CaLaO(BO3) (space group Pnma, orthorhombic), calculated at 300 K by r²SCAN → four phonon percent of heat carrying phonons scattering 34, tunnelling percent of conductivity 17